DFT results

At the r²SCAN level, monoclinic cesium tantalum nickel sulfide CsTaNiS3 [P2_1/m] shows a Ni quadrupolar coupling constant C_Q (absolute value) of 9.08 MHz, a highest NQR transition frequency for Ni of 4.74 MHz, a V_zz at the Ta nucleus of -14.4 ×10²¹ V/m², a η of the EFG at Ta of 0.46, a Ta quadrupolar coupling constant C_Q (absolute value) of 1106 MHz and a highest NQR transition frequency for Ta of 232 MHz. At the r²SCAN level, hexagonal titanium ruthenium antimonide Ti6RuSb2 [P-62m] shows a Sb quadrupolar coupling constant C_Q (absolute value) of 77.9 MHz and a highest NQR transition frequency for Sb of 23.4 MHz. According to r²SCAN, monoclinic copper gold germanide CuAu8Ge2 [C2/m] has a Ge quadrupolar coupling constant C_Q (absolute value) of 3.35 MHz and a highest NQR transition frequency for Ge of 0.555 MHz. According to r2SCAN+rVV10, NiMn2Se5 [Cmcm] has a Mn quadrupolar coupling constant C_Q (absolute value) of 11.2 MHz and a highest NQR transition frequency for Mn of 3.28 MHz. According to r²SCAN, Sc3PdAl3Ge2 [P-62m] has a Pd quadrupolar coupling constant C_Q (absolute value) of 7.90 MHz, a highest NQR transition frequency for Pd of 2.37 MHz, a V_zz at the Al nucleus of -1.63 ×10²¹ V/m², a η of the EFG at Al of 0.35, an Al quadrupolar coupling constant C_Q (absolute value) of 5.78 MHz and a highest NQR transition frequency for Al of 1.69 MHz. At the r²SCAN level, Cu2BSe3 [Cmc21] shows a B quadrupolar coupling constant C_Q (absolute value) of 0.538 MHz and a highest NQR transition frequency for B of 0.281 MHz. At the r2SCAN+rVV10 level, Th3As4 [I-43d] shows an As quadrupolar coupling constant C_Q (absolute value) of 8.05 MHz and a highest NQR transition frequency for As of 4.03 MHz. At the r2SCAN+U level, triclinic SrMgV(PO4)2 [P-1] shows a Mg quadrupolar coupling constant C_Q (absolute value) of 9.79 MHz, a highest NQR transition frequency for Mg of 2.86 MHz, a V_zz at the V nucleus of 2.76 ×10²¹ V/m², a η of the EFG at V of 0.52, a V quadrupolar coupling constant C_Q (absolute value) of 3.48 MHz and a highest NQR transition frequency for V of 0.723 MHz.